Computed values

Ti3MoC3 (Cmcm), (001) surface plane, 10.7 Å thick film
functional: HSE06
vacuum work function: 4.2 eV

mu-Ta6Ni7, (10-11) surface plane, 12.3 Å thick film
functional: HISS
vacuum work function: 4.3 eV